Within GW (G0W0@PBE), Ca3Ga2O6 (I4/mmm) (-2% uniaxial strain along [100]) is found to have a theoretical bandgap of 3.13 eV.

V2WNb2 (R-3m) (with the lattice vectors of V2WMn2) was studied in DFT-PBEsol, where its C33 equals 543.8 GPa, its C44 equals 105.4 GPa, its isotropic Poisson ratio (VRH) equals 0.414, its longitudinal sound speed in the polycrystalline material equals 6.584 km s⁻¹, its shear sound speed (polycrystalline) equals 2.523 km s⁻¹ and its Debye temperature Θ_D from the average sound velocity equals 368.4 K.

Within HSE12, simple cubic barium bismuthate (external pressure of 6 GPa) (remark: doubtful: the cells may differ in a second way, such as a distortion that only some of them made, so their differences needn't come from the stated change) is found to have a DOS within ~0.4 eV of E_F of 0.109 states/eV per atom.

Within hybrid DFT (HSE06), Ti6CoGa2 (P-62m) is found to have a DOS within ~0.2 eV of E_F of 0.811 states/eV per atom.

Within PET-OMat-S (machine-learned potential), TiPdNi2Ge2 (P4mm) is found to have a volume per atom of 14.1 A^3/atom.

Within PBEsol+SOC, CoNi2Pd (P4/mmm) (under biaxial strain of -1% in the (001) plane) is found to have a DOS within ~0.2 eV of E_F of 1.106 states/eV per atom, a largest atomic spin magnetic moment of 1.751 Bohr magnetons and a maximum absolute site-resolved orbital moment m_orb of 0.078 Bohr magnetons.

Within hybrid DFT (HSE06), Sc6Cu2Ga3Sn (I4mm) is found to have a volume per atom of 19.0 A^3/atom.

Within EAM (force field), Pd2PtCo5 (Cmmm) is found to have a volume per atom of 12.6 A^3/atom.

Within GW (G0W0@r2SCAN), SrCu2O2 (I41/amd) (under biaxial strain of +1.5% in the (110) plane) is found to have a theoretical bandgap of 2.41 eV. Measurements on SrCu2O2 (I41/amd) find a band gap of 3.2 eV (p-type).

ordered Cd0.6Zn0.4Te (Cm) was studied in MS-PBEl (remark: doubtful: it includes the strain energy of another functional's geometry), where its formation enthalpy equals -0.44 eV atom⁻¹.

Ta2Co3Cu (R-3m) was studied in DFT (r2SCAN), where its crystallographic density D_x equals 13.25 g/cm^3, its ⟨d_NN⟩ equals 2.480 angstrom, its lattice parameter a equals 4.784 angstrom, its unit-cell edge length c equals 11.42 angstrom and its mean distance between the tantalum site and the 16 closest atoms equals 2.812 angstrom.

La2BiO2 (I4/mmm) was studied in vdW-DF3-opt1, where its volume per atom equals 23.0 A^3/atom.

Zr3Co2Cu3 (P-62m) (-2.25% uniaxial deformation along [0001]) was studied in DFT-PBEsol, where its volume per atom equals 15.2 A^3/atom.

MoIrAu (P21/m) (on the lattice of MoIrNi) was studied in DFT (r2SCAN), where its bulk modulus equals 529 GPa.

Within GFN1-xTB (tight binding), Si2C3 (Imm2) (external pressure of 1 GPa) is found to have a volume per atom of 10.4 A^3/atom.

Pb2Cd2SnS5 (I4mm) (under biaxial strain of -1% in the (110) plane) was studied in hybrid DFT (HSE06), where its theoretical bandgap equals 0.57 eV.

Within SG4, MoP2 (Cmc21) (+1.6% biaxial strain in the (001) plane) is found to have a volume per atom of 14.5 A^3/atom.

La10Ag8ZnPt (I4/mmm) was studied in hybrid DFT (HSE06), where its DOS within ~0.4 eV of E_F equals 0.729 states/eV per atom.

Within PET-MAD-S 1.6 (machine-learned potential), BeMg3S4 (P-43m) is found to have a volume per atom of 20.4 A^3/atom.

Within SCAN, AgMnS2 (R3m) (remark: doubtful: the result may owe much to the strain of another method's geometry) is found to have a spin polarisation of the electronic states near the Fermi level of -71.58 % and a largest atomic spin magnetic moment of 2.022 Bohr magnetons.

HfMnCoPt (Pmmm) (+1% biaxial strain in the (001) plane, other dimensions held) was studied in DFT (r2SCAN), where its total magnetic moment per atom equals 1.01 Bohr magnetons per atom.

Within DFT (r2SCAN), TiNb15 (Pm-3m) is found to have a lattice parameter a of 6.598 angstrom, a crystallographic density D_x of 8.333 g/cm^3, a ⟨d_NN⟩ of 2.850 angstrom, a shortest center-to-vertex distance in the Ti coordination polyhedron of 2.870 angstrom and a largest Ti–ligand distance in the first coordination shell of 2.870 angstrom.

Within DFT (r2SCAN), TaNbO5 (Pm) (under biaxial strain of +2.4% in the (001) plane) is found to have a lattice parameter a of 3.936 angstrom, a unit-cell parameter b of 3.948 angstrom, a unit-cell edge length c of 6.731 angstrom, a crystallographic density D_x of 5.871 g/cm^3, a ⟨d_NN⟩ of 1.951 angstrom and a shortest center-to-vertex distance in the Ta coordination polyhedron of 1.929 angstrom.

Within hybrid DFT (HSE06), In3Y4Fe2 (P2/m) is found to have a total magnetic moment per atom of 0.43 Bohr magnetons per atom.